DFT results

compound & space group & case & functional & remark & result & measured \\
\hline
HfK2O6Te & No. 225 & +2.4% uniaxial strain along [001], other dimensions held & PBEsol & - & E_strain 7.896 meV/atom; uniaxial tensile stress (negative in compression) 7.841 GPa & - \\
HfZrMoNi & P4mm & - & r2SCAN & without LO-TO splitting & maximum zone-center phonon frequency (no LO-TO splitting) 217 cm-1 & - \\
BeS2Zn & No. 115 & +3% uniaxial strain along [001] & PET-OMat-S (machine-learned potential) & - & V/N 17.4 Å³ per atom & - \\
Al4TiO8 & C2/m & - & HSEsol & - & bulk elastic modulus 195 GPa & - \\
Li2O6TeTi & No. 225 & - & PBEsol & - & V/N 11.2 Å³ per atom & - \\
Al4AsPSb2 & No. 25 & - & PBEsol & - & hole effective mass mh* harmonically averaged over directions 0.224 m_e; modulus of rigidity (Hill average) 34.04 GPa; Hill-averaged Young's modulus 86.90 GPa; νH 0.276; empirically estimated Vickers hardness 5.140 GPa & - \\
B2Fe & No. 191 & - & rVV10 & - & D(E) averaged from about 0.2 eV below to about 0.2 eV above EF 0.930 states/eV per atom; average Fermi velocity 2.419 10⁵ m/s; electron spin polarization in an energy window around EF -62.59 %; maximum atom-resolved spin moment 0.662 Bohr magnetons & - \\
AsGa2In2P2Sb & No. 3 & - & LDA & - & E_f -0.19 eV atom⁻¹ & - \\
BaSrIn4S4Se4 & C222 & at 4 GPa & HSE12 & - & calculated band gap Eg 3.45 eV & - \\
smithsonite (ZnCO3) & R-3c & at 6 GPa & HSE06 & - & calculated direct gap Eg,dir 6.905 eV & - \\
NbPdWZr & No. 71 & -1% uniaxial strain along [010] & r2SCAN & - & maximum first-shell Pd–neighbour separation r_max 3.427 angstrom; avg. transverse strain εT 0.341 % & - \\
CuPdSr2 & No. 160 & -3% biaxial strain in the (11-20) plane, other dimensions held & PBEsol & - & D(E) averaged from about 0.2 eV below to about 0.2 eV above EF 0.638 states/eV per atom; average Fermi velocity 4.578 10⁵ m/s; E_strain 11.04 meV/atom; mean biaxial stress (tension positive) -2.014 GPa & - \\
CsLi2RbS4Sn2 & No. 8 & - & HSE06 & doubtful: it relaxed to a cell whose proportions differ from the given one's by over 8% & V/N 29.6 Å³ per atom & - \\
AsFeS4 & No. 12 & - & r2SCAN+rVV10 & not the ground state & magnetic moment 0.17 μB/atom & - \\
Lu4Se5S & Pm & - & PBEsol & - & polycrystalline shear wave velocity 1.732 km/s; θD from elastic constants 193.6 K & - \\
AgIn2LiSSe3 & No. 1 & - & PBEsol & - & E_f -0.63 eV atom⁻¹ & - \\
Ga2HfZn & No. 123 & - & HSE06 & - & elastic constant C13 62.75 GPa; elastic constant C33 220.0 GPa; elastic constant C44 63.13 GPa; νH 0.239; polycrystalline longitudinal elastic wave velocity vl 4.580 km/s; polycrystalline shear wave velocity 2.681 km/s & - \\
ZnCd3SeS2Te & Cm & - & HSE06 & - & calculated band gap Eg 1.05 eV & - \\
Cr4La4SSe & No. 12 & - & HSE06 & not the ground state; doubtful & E_f 0.01 eV atom⁻¹ & - \\
ZrMoN & P4/nmm & +0.5% uniaxial strain along [110] & HSE06 & - & D(E) averaged from about 0.2 eV below to about 0.2 eV above EF 0.331 states/eV per atom & - \\
AgAl2Zr & No. 123 & - & EAM (force field) & without LO-TO splitting & maximum zone-center phonon frequency (no LO-TO splitting) 258 cm-1 & - \\
MoNbO4 & No. 113 & - & vdW-DF2 & - & E_f -2.61 eV atom⁻¹ & - \\
AsCu2 & No. 71 & - & LDA & - & E_f 0.06 eV atom⁻¹ & - \\
Ag2LiS4Sb & No. 82 & - & HSE06 & - & lattice parameter a 5.796 angstrom; lattice constant c 11.22 angstrom; density 4.164 g/cc; average nearest-neighbour interatomic distance 2.420 angstrom; shortest center-to-vertex distance in the Sb coordination polyhedron 2.353 angstrom; maximum first-shell Sb–neighbour separation r_max 2.353 angstrom & - \\
C54 TiGe2 & Fddd & +2% biaxial strain in the (100) plane & HSE06 & - & calculated band gap Eg 0.00 eV & unstrained TiGe2 (Fddd): band gap = 0 eV (metallic, no gap) \\
LaTe2 & No. 12 & +0.75% uniaxial strain along [100] & HSE06 & - & calculated band gap Eg 1.00 eV & - \\
AuC4K3N4 & No. 161 & - & r2SCAN & - & V/N 20.1 Å³ per atom & - \\
CaRaSe2 & No. 166 & - & r2SCAN+SOC & - & V/N 32.6 Å³ per atom & - \\
Cu2HgSe2SnTe2 & No. 42 & - & PBEsol & - & E_f -0.17 eV atom⁻¹ & - \\
AsIn2P & No. 156 & +2.4% biaxial strain in the (0001) plane, other dimensions held & r2SCAN & without LO-TO splitting & maximum zone-center phonon frequency (no LO-TO splitting) 313 cm-1 & - \\
α-BeO4S & - & - & GW (G0W0 from PBEsol) & - & calculated band gap Eg 10.30 eV & - \\
Al4As3GaN2 & No. 160 & - & PET-OMAD-S (machine-learned potential) & - & V/N 17.6 Å³ per atom & - \\